In4AsP3 in Pm-3m / LDA (VWN) / DOS within ~0.2 eV of E_F: 0.593 states/eV per atom
HRhS2 in Pmn21, -1% biaxial strain in the (010) plane / PET-OMAD-S+D3(BJ) (machine-learned potential) / lowest zone-center optical phonon frequency (negative if imaginary): 91.08 cm-1
In2Ga2P2SbAs in P2 / DFT-r2SCAN / highest zone-center phonon frequency of the computed cell: 312.3 cm-1 / excess enthalpy over a mechanical mixture of P2221 InGaPAs and P2221 InGaPSb: 10.47 meV atom⁻¹
Si3Ge2Sn in I-4m2, -3.6% uniaxial strain along [001], other dimensions held / DFT-r2SCAN / lowest zone-center optical phonon frequency (negative if imaginary): 62.56 cm-1
Mg3CdS4 in P-43m / DFT-HSE06 / theoretical VBM–CBM gap: 3.76 eV
Sr2HfS4 in I4/mmm / AM05 (remark: without LO-TO splitting) / ω_max(Γ): 393 cm-1
CaMg5Se6 in C2/m / DFT-PBEsol / theoretical VBM–CBM gap: 2.14 eV
scheelite-type ScVO4 in I41/a, -1% biaxial strain in the (110) plane / DFT-r2SCAN / total energy per atom referenced to zero strain: 1.078 meV atom⁻¹ / mean biaxial stress (tension positive): -1.621 GPa